Simulation summary

According to r²SCAN+rVV10, cubic BaNbO3 (100) deposited on tetragonal Cu2ZnSiTe4 (001) (remark: this method failed a lab check: work of separation) has a work of separation of 1.07 J/m².